Computed values

compound  space group  functional  result
Na3AsS3  P213  r2SCAN meta-GGA  average net Bader charge per Na atom 0.86 e; average net Bader charge per As atom 0.77 e; average net Bader charge per S atom -1.12 e
Br6 Ca1 Th1  Pmma  r2SCAN+rVV10  average net Bader charge per Ca atom 1.58 e; average net Bader charge per Th atom 2.46 e; average net Bader charge per Br atom -0.67 e
Ba4 In1 Zn3  I4/mmm  r2SCAN meta-GGA  average net Bader charge per Ba atom 1.06 e; average net Bader charge per Zn atom -0.98 e; average net Bader charge per In atom -1.32 e
Ni6 Ta1 W1  Pmm2  r2SCAN meta-GGA  average net Bader charge per Ta atom 1.38 e; average net Bader charge per W atom 0.83 e; average net Bader charge per Ni atom -0.37 e
Cs1 Mn1 O8 P2  C2/m  r2SCAN+U  average net Bader charge per Cs atom 0.93 e; average net Bader charge per Mn atom 2.15 e; average net Bader charge per P atom 3.88 e; average net Bader charge per O atom -1.35 e
Ca5ZnO6  C2/m  r2SCAN meta-GGA  average net Bader charge per Ca atom 1.52 e; average net Bader charge per Zn atom 1.24 e; average net Bader charge per O atom -1.48 e
Dion–Jacobson phase CsSr2Nb3O10  -  r2SCAN meta-GGA  average net Bader charge per Cs atom 0.90 e; average net Bader charge per Sr atom 1.64 e; average net Bader charge per Nb atom 2.84 e; average net Bader charge per O atom -1.27 e
β-triuranium octoxide  -  r2SCAN+U  average net Bader charge per U atom 2.98 e; average net Bader charge per O atom -1.12 e
Cs3 H4 In2  C2/c  r2SCAN+rVV10  average net Bader charge per Cs atom 0.74 e; average net Bader charge per In atom -0.01 e; average net Bader charge per H atom -0.55 e
Mg2 P2 Y1  P-3m1  r2SCAN meta-GGA  average net Bader charge per Y atom 1.71 e; average net Bader charge per Mg atom 1.61 e; average net Bader charge per P atom -2.46 e
Ba1 Mg1 Pt1  Pnma  r2SCAN meta-GGA  average net Bader charge per Ba atom 1.15 e; average net Bader charge per Mg atom 1.31 e; average net Bader charge per Pt atom -2.46 e
BaTi2F11  Ima2  r2SCAN meta-GGA  average net Bader charge per Ba atom 1.80 e; average net Bader charge per Ti atom 2.54 e; average net Bader charge per F atom -0.63 e
K1 Nb1 S6  Cc  r2SCAN meta-GGA  average net Bader charge per K atom 0.85 e; average net Bader charge per Nb atom 1.91 e; average net Bader charge per S atom -0.46 e
Al1 Ca1 O5 Pa1  C2/c  r2SCAN meta-GGA  average net Bader charge per Ca atom 1.65 e; average net Bader charge per Al atom 2.56 e; average net Bader charge per Pa atom 3.00 e; average net Bader charge per O atom -1.44 e
KZrS2F  P21/m  r2SCAN meta-GGA  average net Bader charge per K atom 0.87 e; average net Bader charge per Zr atom 2.35 e; average net Bader charge per S atom -1.22 e; average net Bader charge per F atom -0.78 e
Ba7 Sr8  P4_2/mnm  r2SCAN meta-GGA  average net Bader charge per Ba atom 0.14 e; average net Bader charge per Sr atom -0.12 e